First-principles data

Crystal & System & Method & Result \\
\hline
intermediate in the aqueous cleavage of the Si-O bond of SiH2(OSiH3)-OSiH3 (a cluster model of hydrogen silsesquioxane) by HF & 3 further explicit waters, etchant at 1 mol/L, associative path; at this point: adduct & ωB97M-V/SMD//B3LYP-D4 & Si-O Wiberg bond order (bond to the leaving group) 0.45; intrinsic atomic orbital charge on the central Si 1.38 e; intrinsic atomic orbital charge on the leaving O -0.97 e; Si-F Wiberg bond order (new bond) 0.46 \\
second transition state in the aqueous cleavage of the Si-O bond of Si(OSiH3)(OH)2-OSiH3 (a cluster model of SiO2) by two HF & 3 further explicit waters, etchant at 1 mol/L, its parts already together, associative path; at this point: H transfer & ωB97M-V/SMD//B3LYP-D4 & Si-O Wiberg bond order (bond to the leaving group) 0.44; intrinsic atomic orbital charge on the central Si 1.92 e; intrinsic atomic orbital charge on the leaving O -0.89 e \\
first transition state in the aqueous cleavage of the Si-O bond of SiF2-O in the ring SiF2O(SiH2O)2 (a cluster model of strained SiO2) by H3PO4 & 3 further explicit waters, etchant at 1 mol/L, associative path; at this point: Si-O forms & ωB97M-V/SMD//B3LYP-D4 & Si-O Wiberg bond order (bond to the leaving group) 0.70; intrinsic atomic orbital charge on the central Si 2.00 e; intrinsic atomic orbital charge on the leaving O -1.01 e; Si-O Wiberg bond order (forming bond) 0.21 \\
second transition state in the aqueous cleavage of the Si-O bond of Si(OH)3-OTi(OH)3 (a cluster model of a silicate of Ti) by HF & 3 further explicit waters, etchant at 1 mol/L, associative path; at this point: H transfer & ωB97M-V/SMD//B3LYP-D4 & Si-O Wiberg bond order (bond to the leaving group) 0.46; intrinsic atomic orbital charge on the central Si 1.91 e; intrinsic atomic orbital charge on the leaving O -0.83 e \\